compound	symmetry	functional	result
NpK₃Si₂O₈	C2/m	DFT (r2SCAN)	magnetic polarization J 0.11 T
UCu₂Ca₂S₅	C2/m	DFT (r2SCAN)	magnetic polarization J 0.11 T
Co₄TiY	F4̄3m	DFT (r2SCAN)	magnetic polarization J 0.50 T; spin polarisation at the Fermi level -22 %
EuHf2N3	P-3m1	DFT (r2SCAN)	magnetic polarization J 1.04 T; spin polarisation at the Fermi level 15 %
Na₂MnAsO₇C	P2₁/m	r²SCAN+U	magnetic polarization J 0.29 T
Al₃IrNi₂Ti₃	P6̄2m	DFT (r2SCAN)	magnetic polarization J 0.15 T; spin polarisation at the Fermi level 38 %
NaPuP₂O₈	C2/m	r²SCAN+U	magnetic polarization J 0.20 T
D03 Fe₃Cr	-	DFT (r2SCAN)	magnetic polarization J 1.39 T; spin polarisation at the Fermi level 28 %
Au₅TiSc₄	P4/mmm	DFT (r2SCAN)	magnetic polarization J 0.094 T; spin polarisation at the Fermi level 6 %
Cs2LiTiF6	C2/m	r²SCAN+U	magnetic polarization J 0.066 T
OsTlNaF₆	P312	DFT (r2SCAN)	magnetic polarization J 0.14 T
Pd₂Ba₆P	Pnnm	DFT (r2SCAN)	magnetic polarization J 0.023 T; spin polarisation at the Fermi level 7 %